Computed values

Mg2Sn9O13 (C2/m); DFT (r2SCAN); bulk modulus B0 55 GPa
4H-barium rhodate; DFT (r2SCAN); bulk modulus B0 123 GPa
SrMg2Bi2 (P-3m1); DFT (r2SCAN); bulk modulus B0 37 GPa
Na2SiSe3 (Cmc21); DFT (r2SCAN); bulk modulus B0 26 GPa
Sc5Si2Te (Cmcm); r²SCAN+rVV10; bulk modulus B0 88 GPa
Hf2Sb3Te (P21/m); r²SCAN+rVV10; bulk modulus B0 82 GPa
ZnAlAsSe (R3m); r²SCAN+rVV10; bulk modulus B0 72 GPa
ordered Mg0.5Zn0.5S (Pmn21); DFT (r2SCAN); bulk modulus B0 68 GPa
V8O (P42/mnm); r²SCAN+rVV10; bulk modulus B0 215 GPa
orthorhombic lanthanum titanium trioxide (Pnma); r²SCAN+rVV10; bulk modulus B0 173 GPa
BaNiF4 (barium nickel fluoride) (Cmc21); r²SCAN+U; bulk modulus B0 63 GPa
LaCrAsO6 (Cc); r²SCAN+U; bulk modulus B0 157 GPa
NaGaTe2 (I-42d); DFT (r2SCAN); bulk modulus B0 24 GPa
Zr2PbC (P63/mmc); DFT (r2SCAN); bulk modulus B0 125 GPa
Ti3Cu4Ga4 (Immm); DFT (r2SCAN); bulk modulus B0 135 GPa
A7 antimony; r²SCAN+D4; bulk modulus B0 38 GPa [experiment: bulk modulus = 39.8 GPa]
ScAgSn2 (P4/mmm); DFT (r2SCAN); bulk modulus B0 76 GPa
Sc2N (R-3m); DFT (PBEsol); bulk modulus B0 106 GPa
PtTl2 (I4/mcm); DFT (r2SCAN); bulk modulus B0 75 GPa
Cd6MnO8 (Fm-3m); DFT (r2SCAN); bulk modulus B0 140 GPa
Sr3Ga4O9 (P-1); r²SCAN+rVV10; bulk modulus B0 82 GPa
PbCu2O2 (C2/c); r²SCAN+rVV10; bulk modulus B0 64 GPa
Y4Sb3Te (Pmmm); r²SCAN+rVV10; bulk modulus B0 67 GPa
Y5SbTe4 (I4/m); r²SCAN+rVV10; bulk modulus B0 68 GPa